Calculated properties

crystal, symmetry, case, functional, remark, surface energy per unit area [J/m2], lab value
AlNbN2, R-3m, "(11-20) surface, 5.8 Å film", LDA, doubtful: it includes the strain energy of another functional's geometry, 3.22, -
(0 0 1)-oriented orthorhombic silver sulphate surface, -, 12.3 Å film, PBE, -, 0.30, -
(1 0 0)-oriented ordered Ba0.5Sr0.5ZrO3 surface, I-42m, 5.9 Å film, MACE-MPA-0+D3(BJ) (machine-learned potential), -, 1.15, -
(1 0 0)-oriented tetragonal rutile vanadium dioxide surface, -, 9.2 Å film, PBE, -, 0.46, -
(0001)-oriented AuAg3S2 surface, R32, 5.5 Å film, LAK, doubtful: it includes the strain energy of another functional's geometry, 0.59, -
In2GaP3, Imm2, "(010) surface, 18.2 Å film", PBEsol, -, 0.72, -
(11-20)-oriented ordered Hg0.5Mg0.5Se0.5Te0.5 surface, R3m, 6.7 Å film, PBE+D3(BJ), doubtful: it includes the strain energy of another functional's geometry, 0.48, -
(1 0 0)-oriented AlGa2Sb3 surface, Imm2, 8.7 Å film, PET-MAD-S 1.6 (machine-learned potential), -, 0.60, -
(0001)-oriented AgTi3S3 surface, P63/mmc, 6.7 Å film, LDA, -, 1.07, -
(10-10)-oriented alpha-quartz silicon dioxide surface, -, 11.4 Å film, r2SCAN, doubtful: it includes the strain energy of another functional's geometry, 2.72, "surface energy 1 J/m² (quartz, single crystal, (10-10) face)"
Li2SnN2, P-3m1, "(11-20) surface, 9.8 Å film", MACE-MPA-0 (machine-learned potential), -, 1.21, -
(11-20)-oriented aluminum monoxycarbide surface, P-6m2, 10.4 Å film, r2SCAN, doubtful: it includes the strain energy of another functional's geometry, 1.37, -
(0 0 1)-oriented MoHfSi surface, Pnma, 4.1 Å film, PBEsol, -, 2.70, -
AgCuZn2, P4/mmm, "(110) surface, 8.5 Å film", PBE, -, 0.95, -
(0 0 1)-oriented ordered Mg0.5Zn0.5O surface, I41/amd, 8.6 Å film, rigid-ion Morse (force field), -, 1.06, -
(11-20)-oriented ordered Mg0.25Zn0.75O surface, P3m1, 8.0 Å film, rigid-ion Morse (force field), -, 1.27, -